{"formula": "rhombohedral Ta2Nb3Ti2", "sg": "#166", "case": "on the lattice of Ta2W3Ti2", "xc": "rVV10", "DOS within ~0.2 eV of EF [states/eV per atom]": 1.684}
{"formula": "D0a MoNi3", "case": "+2.4% biaxial strain in the (010) plane", "xc": "r2SCAN+rVV10", "DOS within ~0.2 eV of EF [states/eV per atom]": 0.665, "strain energy Es [meV/atom]": 19.03, "average in-plane normal stress (+ tensile, − compressive) [GPa]": 10.84}